Task: estimate the r²SCAN result for Ba2IrCuGa4 in Amm2.
Answer: V/N 23.1 Å³/atom